compound  space group  system  functional  result
V₃Zn  No. 221  magnetic moments reversed on every other (111) plane  LDA  density of states within about 0.4 eV of the Fermi energy 1.268 states/eV per atom; maximum local spin moment 0.000 Bohr magnetons
C10H6B2F4N4  C2/m  at 4 GPa  r2SCAN+D3(BJ)  electron band mass 3.53 m₀
CsNa2TaSe3O  Cm  at 3 GPa  RS-DDH  calculated minimum direct energy gap 4.205 eV
Nb₄W₂RuCu  No. 166  -  rMS-RPBEl  density of states within about 0.2 eV of the Fermi energy 0.577 states/eV per atom